crystal; symmetry; system; method; remark; result; observed
Ga2ScZn2; I4/mmm; -; r²SCAN; -; formation energy -0.38 eV atom⁻¹; -
tetragonal hafnium(IV) oxide(101) surface; -; 5.8 Å thick; HISS+SOC; -; computed bandgap 6.65 eV; HfO2 (phase not stated): band gap = 5.6 eV (approximate, gate dielectric)
Ti5S4; I4/m; (110) surface, 13.2 Å film; PET-OMat-S (machine-learned potential); -; surface energy per unit area 0.63 J m-2; -
Sr3ZnTa2O9; P-3m1; -; GGA-PBEsol; -; formation energy -2.90 eV atom⁻¹; -
antimony oxysulfide (Sb2OS2); Cmc21; (100) face, 7.7 Å thick; TASK; doubtful: the cells may differ in a second way, such as a distortion that only some of them made, so their differences needn't come from the stated change; electron affinity (EA) 3.33 eV; -
MgPtIn4; I4/mcm; (100) surface, 10.3 Å film; vdW-DF2; doubtful; near-Fermi-level density of states (DOS, window half-width ≈ 0.2 eV) 0.547 states/eV per atom; -
ZnTiO3; Cmc21; (110) surface, 11.8 Å film; r2SCAN+rVV10; -; surface energy per unit area 1.39 J m-2; -
Mo10Ta4TiW; Cmmm; -; GGA-PBEsol; -; "near-Fermi-level density of states (DOS, window half-width ≈ 0.4 eV) 0.591 states/eV per atom; VRH shear modulus G 105.9 GPa; Hill Young's modulus EH 279.1 GPa; frequency of the highest optical mode at Γ in the computed cell 292.0 cm⁻¹; alloy formation enthalpy from the I4/mmm parent compounds Ta2TiMo5 and Ta2WMo5 -5.905 meV atom⁻¹; ν_VRH 0.318"; -